PBEsol predicts that TiAg [Fd-3m] (remark: doubtful: the cell isn't fully relaxed) has a calculated Eg of 0.00 eV.
HSE06 gives SrPdP6 [C2/m] a calculated Eg of 0.53 eV.